When Hf2Ni4Cu3(1 0 0) surface (C2/m, No. 12) (nonmagnetic calculation) is calculated with r2SCAN, the surface energy is 2.10 J/m².
When Mg3VO4(1 2 1) surface (P2/c, No. 13) is calculated with r2SCAN+U, the surface energy is 1.17 J/m².
When K2Ca2Si2O7 (P-31m, No. 162) is calculated with r2SCAN, the atomic volume is 13.4 Å³/atom.
We ran r2SCAN on Nb6V7 (R-3m, No. 166) and found that its elastic shear modulus is 43 GPa and its E is 119 GPa.
We ran r2SCAN, harmonic on Sr3Al2O6 (I4/mmm, No. 139) and found that its lowest zone-centre optical mode frequency calculated with r2SCAN (negative if imaginary) is 100 cm-1, its highest Γ-point phonon frequency without LO-TO splitting (r2SCAN) is 739 cm-1, its r2SCAN frequency of the softest cell-doubling mode (imaginary shown as negative) is 59 cm-1, its softest unstable phonon frequency calculated with the r2SCAN functional (negative, or 0 if there is none) is 0 cm-1, its highest phonon frequency calculated with r2SCAN is 767 cm-1 and its average phonon frequency (r2SCAN) is 345 cm-1.
When CaLa2Bi2 (P4/mbm) is calculated with PBEsol, the atomic volume is 32.8 Å³/atom.
We ran r2SCAN+U on MgCrVO4 (Imma, No. 74) and found that its E_form is -2.65 eV per atom.
When HfRh2Sn2 (I4/mmm, No. 139) is calculated with r2SCAN, the D_calc is 10.49 g/cm3, the ΔE vs. competing phases is 191 meV/atom, the atomization energy per atom is 5.27 eV per atom and the density of states at the Fermi level is 0.49 per eV per atom.
We ran r2SCAN on Ca2LaGa4 (Immm, No. 71) and found that its D_calc is 4.66 g/cm3, its ΔE vs. competing phases is -1 meV/atom, its atomization energy per atom is 3.44 eV per atom and its density of states at the Fermi level is 0.50 per eV per atom.
When CoTh5Se4 (I4/m, No. 87) is calculated with r2SCAN, the largest local moment is 0.30 Bohr magnetons, the magnetisation μ0M is 0.02 T, the magnitude of the spin polarisation P at the Fermi energy is 20 % and the lowest energy among non-FM spin configurations, referenced to FM is 7 meV per magnetic atom.
We ran r2SCAN+rVV10 on GdN (Fm-3m, No. 225) and found that its K0 is 163 GPa.
When Mg2CdWO6 (P-1, No. 2) is calculated with HSE06, the atomic volume is 11.9 Å³/atom.